| Crystal | Space group | Case | Functional | Remark | Result |
|---|---|---|---|---|---|
| Ag2BaGeCl6 | R3 | - | r²SCAN | - | formation energy -1.35 eV atom⁻¹ |
| Ga2AlP2As | Imm2 | - | PET-OMat-S (machine-learned potential) | - | volume 21.7 Å³/atom |
| Sb3AlNAs3 | Cm | +3% biaxial strain in the (001) plane | PBEsol | - | E(ε) − E(0) 8.501 meV per atom; average in-plane stress (tensile positive) 1.881 GPa |
| ordered In0.75Al0.25P0.5Sb0.5 | Pmm2 | - | HISS+SOC | - | calculated lowest direct band-gap energy E_dir 1.020 eV |
| ordered PbSi0.25Ge0.75 | R3m | - | PBEsol | - | volume 29.4 Å³/atom |
| Ca2Pd2Mg | Immm | - | PBEsol | - | electrical resistivity at 300 K 6.9 μΩ-cm |
| VAl2 | P6/mmm | - | TM | - | volume 14.4 Å³/atom |
| barium carbonate | R3m | -0.5% biaxial strain in the (0001) plane | HSEsol | - | calculated bandgap energy 6.30 eV |
| Ag2CdSnSe4 | I-42m | - | PBEsol | without LO-TO splitting | top zone-centre optical mode 221 1/cm |
| V4RhAu3 | I4/mmm | - | SevenNet-0 (machine-learned potential) | - | C44 58.17 GPa; Poisson's ratio from the Hill-averaged bulk and shear moduli 0.391; aggregate compressional wave velocity VP 4.190 km/s; isotropic aggregate VS 1.772 km/s; Debye temperature ΘD from the average sound velocity 240.7 K |
| ordered Ba0.5Sr0.5N3Cl | Pm | - | r²SCAN | - | maximum zone-centre phonon frequency ω_max of the modelled cell 2156 1/cm; mixing enthalpy with respect to P21/m BaN3Cl and P21/m SrN3Cl 6.218 meV per atom |
| Zn4SSe2Te | I-42m | -2% uniaxial strain along [001] | BEEF-vdW | - | E(ε) − E(0) 1.655 meV per atom; uniaxial stress (tension positive) -0.827 GPa |
| Mn2CoZn | P4mm | +1.5% biaxial strain in the (100) plane | r²SCAN | - | volume 13.7 Å³/atom |
| B4N3P | Cm | -0.5% biaxial strain in the (001) plane | vdW-DF2 | - | volume 7.5 Å³/atom |
| W2RuNi | Pmm2 | +2% uniaxial strain along [001] | PET-OMat-S (machine-learned potential) | - | E(ε) − E(0) 4.749 meV per atom; uniaxial stress (tension positive) 5.312 GPa |
| NiAg5 | Cmmm | - | PET-OMat-S (machine-learned potential) | - | bulk modulus B 100 GPa |
| Ga3P2As | P3m1 | +1.5% biaxial strain in the (0001) plane | r2SCAN0 | - | calculated bandgap energy 2.70 eV |
| B4P2AsSb | Pmm2 | - | PET-MAD-S 1.6 (machine-learned potential) | - | volume 13.6 Å³/atom |
| La2NiCu | Amm2 | on the lattice of La2PdCu | PBEsol | without LO-TO splitting | top zone-centre optical mode 134 1/cm |
| CdTlGaSe2Te2 | C2 | - | PBEsol | doubtful | electron band mass 0.07 m_e |
| MgZr3N | Pmmm | -3.6% uniaxial strain along [100], other dimensions held | r²SCAN | - | lowest zone-centre optic mode frequency (negative when imaginary) 127.8 1/cm |
| rock-salt TaC | Fm-3m | - | HISS | - | calculated bandgap energy 0.00 eV |
| Ga2Al2AsBi3 | P3m1 | - | PBEsol | - | calculated bandgap energy 0.00 eV |
| CaCdOSe | P63mc | - | r²SCAN | - | lowest zone-centre optic mode frequency (negative when imaginary) 45.06 1/cm; mean electronic dielectric constant ε∞ 5.091; mean long-wavelength refractive index 2.256 |